zirconium hafnium silicide ZrHf3Si4 (space group Pmm2), fixed ZrTi3Si4 cell
functional: DFT-LDA
average nearest-neighbor distance: 2.590 Å
mean distance between the Hf site and its first-shell neighbors: 2.776 Å

intermetallic AgAl3 (space group P4/mmm), fixed CoAl3 cell
functional: MACE-MPA-0 (machine-learned potential)
remark: without LO-TO splitting
top zone-centre optical mode: 410 cm^-1